1. Hf2NiCu3In2 in P3m1: r2SCAN meta-GGA wavelength (dip in reflectance) 730 nm, reflectance (dip in reflectance) 43 %
2. Ba2MgRh4Sn3 in P-4m2: r2SCAN meta-GGA wavelength (dip in reflectance) 610 nm, reflectance (dip in reflectance) 50 %
3. A15 AuTa3: r2SCAN meta-GGA wavelength (dip in reflectance) 410 nm, reflectance (dip in reflectance) 55 %
4. Au2ScY in P4/mmm: r2SCAN meta-GGA wavelength (dip in reflectance) 480 nm, reflectance (dip in reflectance) 28 %
5. CHf2Sb in R-3m: r2SCAN meta-GGA wavelength (dip in reflectance) 400 nm, reflectance (dip in reflectance) 36 %
6. Ir2RhTa3 in P4/mmm: r2SCAN meta-GGA wavelength (dip in reflectance) 730 nm, reflectance (dip in reflectance) 40 %
7. CrFeV2 in P4/mmm: r2SCAN meta-GGA wavelength (dip in reflectance) 690 nm, reflectance (dip in reflectance) 52 %
8. Au5Mg6Ni in Cmmm: r2SCAN meta-GGA wavelength (dip in reflectance) 740 nm, reflectance (dip in reflectance) 76 %
9. BaGa12Ge4 in Im-3: r2SCAN meta-GGA wavelength (dip in reflectance) 520 nm, reflectance (dip in reflectance) 65 %
10. In2ScY4 in R-3m: r2SCAN meta-GGA wavelength (dip in reflectance) 440 nm, reflectance (dip in reflectance) 40 %
11. BBi2Zr6 in P-62m: r2SCAN meta-GGA wavelength (dip in reflectance) 480 nm, reflectance (dip in reflectance) 38 %
12. Mn2WAl in Fm-3m: r2SCAN meta-GGA wavelength (dip in reflectance) 500 nm, reflectance (dip in reflectance) 43 %
13. Sr2YS3 in P-3m1: r2SCAN meta-GGA wavelength (dip in reflectance) 550 nm, reflectance (dip in reflectance) 3 %
14. Ge2MgRu in Cmcm: r2SCAN meta-GGA wavelength (dip in reflectance) 470 nm, reflectance (dip in reflectance) 46 %
15. CaLaMgSn in F-43m: r2SCAN meta-GGA wavelength (dip in reflectance) 700 nm, reflectance (dip in reflectance) 47 %
16. CrRh5Pt2 in I4/mmm: r2SCAN meta-GGA wavelength (dip in reflectance) 410 nm, reflectance (dip in reflectance) 71 %
17. CrRh2Ru in I4/mmm: r2SCAN meta-GGA wavelength (dip in reflectance) 410 nm, reflectance (dip in reflectance) 66 %
18. Al4PtSr2Zn3 in P-4m2: r2SCAN meta-GGA wavelength (dip in reflectance) 400 nm, reflectance (dip in reflectance) 48 %
19. Mg3Pt2Zn2 in C2/m: r2SCAN meta-GGA wavelength (dip in reflectance) 450 nm, reflectance (dip in reflectance) 23 %
20. KLaLiTe4 in P4/nmm: r²SCAN+rVV10 wavelength (dip in reflectance) 540 nm, reflectance (dip in reflectance) 17 %
21. NaPaSe2 in R-3m: r²SCAN+rVV10 wavelength (dip in reflectance) 530 nm, reflectance (dip in reflectance) 12 %
22. Al4C5Hf2 in R-3m: r2SCAN meta-GGA wavelength (dip in reflectance) 410 nm, reflectance (dip in reflectance) 21 %
23. Cu3ScZn9 in C2/m: r2SCAN meta-GGA wavelength (dip in reflectance) 470 nm, reflectance (dip in reflectance) 53 %
24. LaRu in Pnma: r2SCAN meta-GGA wavelength (dip in reflectance) 570 nm, reflectance (dip in reflectance) 54 %